Compound  Case  Method  Remark  Co 2p3/2 core-level binding energy (CLBE, Fermi-level reference, aligned to one measured peak) [eV]
bare Co(0001) slab  surface Co atom (bonded to 9 Co, and to 2 C of the adsorbate; 0.1 Å above the adsorbate-free surface's top heavy atom; one of 2 alike) beside reacted PhSH (split into C6H5S (on Co) and H (on Co)), coverage 1.19 per nm²  RPBE ΔSCF on r2SCAN+rVV10 geometries  its lab check passed, but had no case like this; its calibration, in a metal, may not carry over; other products may be lower; about the mean of a spin-split line  778.18